Calculated properties

[PBEsol] clean (0001) surface of the β polymorph of Si₃N₄, band of the C-C stretch of CH3 bonded to C (mixed with the rock of CH3 bonded to C; the lower in wavenumber of 2 such; one mode per cell) at the reacting site after the step Hf(NEtMe)4 → Hf(NEtMe)3* + NEtMe*, A_cell = 1.5 nm² (remark: such values missed their lab check in r2SCAN+rVV10; the product may have lower forms): harmonic wavenumber = 898 cm-1
[PBEsol] clean Si0.75Ge0.25(001)-2×1, band of the Si-H stretch of SiH bonded to Ge and two Si (one mode per cell) at the reacting site after the step Si2H6(g) → Si2H5* + H* (at the two atoms of one dimer (bare Si and bare Si)), A_cell = 2.4 nm² (remark: not checked against measurements; the product may have lower forms): infrared intensity (per cell, field normal to the surface) = 8.4 km/mol
[HSE06] Al₂BaSi₂ [Cmcm], r²SCAN geometry, a < c < b setting: product ρλ of resistivity and mean free path (constant mean free path, along a) = 48.0 ×10⁻¹⁶ Ω m², product ρλ of resistivity and mean free path (constant mean free path, along b) = 57.3 ×10⁻¹⁶ Ω m², product ρλ of resistivity and mean free path (constant mean free path, along c) = 101 ×10⁻¹⁶ Ω m², product ρλ of resistivity and mean free path (constant mean free path, from the conductivity's mean over directions) = 62.3 ×10⁻¹⁶ Ω m²
[ωB97M-V//r2SCAN+rVV10] fluorinated bixbyite In2O3(111), with 3.4 F per nm², reaction In* + 3 F* + 3 SiBr4(g) → In vacancy + InBr3(g) + 3 SiFBr3(g) at a top In atom (originally bonded to 3 O and 3 F), 1.78 nm² cell (remark: r2SCAN+rVV10 missed its lab check on which materials etch): overall reaction energy per atom removed = 2.52 eV
[r2SCAN] rock-salt magnesia, Fe_Mg center (remark: this charge state isn't settled): Bader charge of the Fe atom (defect charge +2) = 1.90 e
[ωB97M-V//ωB97X-D3(BJ)] gaseous MoCl4(NH2), name: amidotetrachloromolybdenum: Mo 4d share of the orbital emptied by vertical ionization = 62 %, Cl 3p share of the orbital emptied by vertical ionization = 32 %, root-mean-square radius of the orbital emptied by vertical ionization = 1.7 Å
[r2SCAN+rVV10] ScF₃(100) slab at its fivefold-coordinated site, top Sc atom (originally bonded to 5 F) carrying 2 CH3 (the surface has 2 F fewer), A = 1.62 nm² per surface cell: Bader charge of the Sc atom = 2.11 e, total Bader charge of the ligands = -1.10 e, outward displacement of the Sc atom = 0.28 Å, length of the Sc atom's shortest bond to the surface = 2.00 Å, number of the Sc atom's remaining bonds to the surface = 4
[rev-vdW-DF2] the reaction CO2* → CO* + O* on Ir(111) precovered with 3.9 CH per nm², 1.03 nm² cell: C-O distance in the transition state (breaking bond) = 1.88 Å, magnitude of the transition state's imaginary frequency (rigid slab) = 320 cm-1, net Bader charge on the adsorbate in the transition state = -0.75 e, zero-point correction to the forward barrier = -0.05 eV
[a collision-limit estimate on r2SCAN-D4//PBE0-D3(BJ)] gas-phase reaction Ru(CO)4(thf) → Ru(CO)3(thf) + CO, thf: tetrahydrofuran (remark: not checked against measurements): log10 of an upper bound on the high-pressure rate constant in s⁻¹ (200 °C) = 4.4, log10 of an upper bound on the high-pressure rate constant in s⁻¹ (300 °C) = 6.7, log10 of an upper bound on the high-pressure rate constant in s⁻¹ (400 °C) = 8.4
[B2GP-PLYP-D3(BJ)//ωB97X-D3(BJ)] gas-phase dissociative electron attachment e⁻ + GeCl3(OiPr) → GeCl3 + OiPr⁻ (remark: not checked against measurements): thermochemical threshold energy at 0 K = 2.05 eV
[transition-state theory on r2SCAN+rVV10] a-Al₂O₃ (7.2 OH/nm²), reaction O-H* + MoF6 → O-MoF5* + HF at a full inhibitor layer of ethanol (bound by EtOH + OH* → C2H5O* + H2O; 5.4 per nm²), less one molecule per cell,, in-plane cell area 1.11 nm², pressure of the gas 10 Pa (remark: not checked against measurements; one patch of a glass that a learned potential made; the slab has a lower form; with estimated vibrations): log10 of the net rate per site in s⁻¹, ignoring competing reactions (250 °C) = -4.9, log10 of the net rate per site in s⁻¹, ignoring competing reactions (400 °C) = -4.0, log10 of the net rate per site in s⁻¹, ignoring competing reactions (550 °C) = -3.5
[PBEsol on HSE06 geometries] simulation model 2 of a non-crystalline SiO₂ layer over non-crystalline InGaZnO₄, O vacancy with added 2 F (charge 0; 2.0 Å into the amorphous InGaZnO4 from the interface; nearest its centre are F at 1.0 Å, F at 1.6 Å and In at 1.9 Å) in a stack (remark: atoms' shifts narrowly missed their lab check; one small model of the interface): initial-state In 3d binding-energy shift caused by the defect (one atom 1.9 Å from the defect's centre) = 0.15 eV, initial-state Zn 2p binding-energy shift caused by the defect (one atom 2.3 Å from the defect's centre) = -0.07 eV, initial-state In 3d binding-energy shift caused by the defect (one atom 2.5 Å from the defect's centre) = 0.38 eV, initial-state O 1s binding-energy shift caused by the defect (one atom 2.6 Å from the defect's centre) = 0.27 eV, initial-state O 1s binding-energy shift caused by the defect (one atom 2.7 Å from the defect's centre) = 0.00 eV, initial-state O 1s binding-energy shift caused by the defect (one atom 2.8 Å from the defect's centre) = 0.22 eV